Computed values

DD-r²SCAN gives the Li(Al)–H(i) complex in w-AlN (most stable geometry for each charge state) (remark: not checked against measurements) a relaxation volume ΔV_rel of the -1 charge state, Fermi energy at the valence band edge of 5.3 Å^3, a relaxation volume in charge state -1 with the Fermi level at the conduction band minimum of -1.7 Å^3, a biaxial strain coefficient of the formation energy ((001) plane, tensile strain positive) in charge state -1, Fermi energy at the valence-band maximum of -209 meV/% and a formation energy change per unit tensile strain under [100] uniaxial stress, q = -1, EF at the valence band maximum of -74 meV/%.